orthorhombic BaSrAuGeSi2 (Fmmm) / r2SCAN / permittivity at 633 nm (ε1) 10 / permittivity at 633 nm (ε2) 18
hexagonal CaLaPd8B2 (P6/mmm) / r2SCAN / resistivity times mean free path along worst axis 21.9 ×10⁻¹⁶ Ω m²
KCoP3O9 (P-6c2) / r²SCAN+U / formation energy -2.35 eV per atom
La2InGa (Fm-3m) / r2SCAN / interband ε2 (3 eV) 10 / interband ε2 (5 eV) 6.5
rhombohedral Tl6TeO12 (R-3) / r²SCAN + SOC / valence spin splitting 0.00 meV / valence spin splitting coefficient α 0.00 eV Å / conduction spin splitting 0.00 meV / conduction spin splitting coefficient α 0.00 eV Å
rhombohedral Mg2TaWO6 (R3) / HSE06 / sizes of the largest moments within atomic spheres (W) 1.43 μB
Y3CoGa (C2/m) / r2SCAN / quadrupole coupling size (Ga) 12.5 MHz / highest NQR line (Ga) 6.35 MHz
NaLaMgTeO6 (P21/m) / r²SCAN shifted to the HSE06 gap / onset of direct absorption at 1 per μm 5.25 eV / theoretical onset above band gap 0.53 eV / onset of direct absorption at 10 per μm 5.73 eV / direct absorption at 589 nm 0.00 per μm / efficiency of an ideal solar cell 0.5 μm thick by direct absorption 0.0 %
rhombohedral NaBa3AuO6 (R-3c) / r2SCAN / shear modulus 45.5 GPa / Young's modulus 117 GPa / Poisson ratio 0.28 / density 6.78 g/cm³ / hydrostatic bulk modulus 90.4 GPa / universal anisotropy index 0.05
monoclinic RbNaMgBr4 (P2_1/m) / r²SCAN+rVV10 / electron density of states mass 0.35 m_e / effective density of conduction states at 300 K 5.2e+18 per cm³ / distance to the next conduction band 1.57 eV / hole mass 1.6 m_e / hole density of states mass 6.0 m_e / effective density of valence states at 300 K 3.7e+20 per cm³
triclinic K4P4O12·2H2O (P-1) / r²SCAN shifted to the HSE06 gap / refractive index at 589 nm (at 26° from a) 1.50 / refractive index at 589 nm (at 22° from b) 1.50 / refractive index at 589 nm (at 11° from c) 1.51
orthorhombic CsRb2AlBi2 (Ibam) / r²SCAN+rVV10 shifted to the HSE06 gap / theoretical onset above band gap 0.34 eV / onset of direct absorption at 10 per μm 1.65 eV / direct absorption at 589 nm 16 per μm / efficiency of an ideal solar cell 0.5 μm thick by direct absorption 14.6 %
rhombohedral Sc4Rh2PdAu (R-3m) / r2SCAN / shear modulus 38.9 GPa / Young's modulus 106 GPa / Poisson ratio 0.37 / density 8.12 g/cm³ / hydrostatic bulk modulus 132 GPa / universal anisotropy index 0.23
triclinic C26H20MnN10O4S2 (P-1) / r²SCAN+rVV10 shifted to the HSE06 gap / theoretical onset above band gap 1.22 eV / onset of direct absorption at 10 per μm 4.71 eV / direct absorption at 589 nm 0.00 per μm / efficiency of an ideal solar cell 0.5 μm thick by direct absorption 4.0 %
orthorhombic TiNiRuRh (Pmmm) / r2SCAN / electrons per atom (filled shells, Rh 4d) 8.3 / band centre from the Fermi level (filled shells, Rh 4d) -3.13 eV
hexagonal NaLiCO3 (lithium sodium carbonate) (P-6) / r2SCAN / mean electron effective mass 0.68 electron masses
monoclinic Cs2Pt(CO3)2 (C2/m) / r²SCAN + SOC / r2SCAN gap with the coupling 1.74 eV
monoclinic NiRhO4 (P2/m) / r²SCAN+U / permittivity at 633 nm (ε1) -2.7 / permittivity at 633 nm (ε2) 11
Ti2Fe2IrPtAl2 (P-4m2) / r2SCAN / net magnetic moment 0.00 μB per atom
monoclinic BaV2TeO8 (P2_1/c) / r2SCAN / electron mass (along b) 12 m_e
TlAgBiCl6 (C2) / HSE06 / theoretical least direct gap 0.88 eV / theoretical band gap with spin-orbit coupling 0.84 eV
triclinic C14H16F2O2 (P-1) / r²SCAN + SOC / valence spin splitting 0.00 meV / valence spin splitting coefficient α 0.00 eV Å / conduction spin splitting 0.00 meV / conduction spin splitting coefficient α 0.00 eV Å
tetragonal Rb4Np3O10 (I4/mmm) / r²SCAN+U / states at the Fermi level 0.089 per eV per atom
tetragonal W2Ru3Ga (P4/mmm) / r2SCAN / permittivity at 633 nm (ε1) 8.7 / permittivity at 633 nm (ε2) 36
orthorhombic (NO2)IrF6 (Cmmm) / r²SCAN+rVV10 / cohesive energy with spin-orbit coupling 3.56 eV/atom
tetragonal FePd4Cu5 (P4/mmm) / r2SCAN / net magnetic moment 0.35 μB per atom
rhombohedral Sc3ZrPd4 (R-3m) / r2SCAN / wavelength (dip in reflectance) 440 nm / reflectance (dip in reflectance) 22 %
orthorhombic Zr3Ni2Ga6 (Pmmn) / r2SCAN / states at the Fermi level per eV per atom of its element (Zr 4d) 0.60 / states at the Fermi level per eV per atom of its element (Ni 3d) 0.57 / states at the Fermi level per eV per atom of its element (Ga 4s) 0.023 / states at the Fermi level per eV per atom of its element (Ga 4p) 0.15
cubic NiIr2S4 (Fd-3m) / r2SCAN / electrons per atom (filled shells, Ni 3d) 8.7 / band centre from the Fermi level (filled shells, Ni 3d) -1.97 eV / electrons per atom (filled shells, Ir 5d) 7.6 / band centre from the Fermi level (filled shells, Ir 5d) -3.13 eV / electrons per atom (filled shells, S 3p) 4.4 / band centre from the Fermi level (filled shells, S 3p) -4.71 eV
triclinic C20H34N4O4S2 (P-1) / r²SCAN+rVV10 / electron density of states mass 1.9 m_e / effective density of conduction states at 300 K 6.4e+19 per cm³ / distance to the next conduction band 0.58 eV / hole mass 13 m_e / hole density of states mass 13 m_e / effective density of valence states at 300 K 1.1e+21 per cm³
YZr2Co9 (R-3m) / r2SCAN / volume 13.8 Å³ per atom
orthorhombic LaNi4Pt (Cmmm) / r2SCAN / width of hyperbolic range 0.00 eV / mean interband ε2 from 800 to 2500 nm 40